First-principles data

AuAgCl6 (space group R-3), (0001) plane strained biaxially by -1% by r2SCAN+D3(BJ)-ATM -> volume per atom 23.3 Å^3/atom
LiLuSiCO6 (space group R3) by WC -> ΔHf -2.39 eV/atom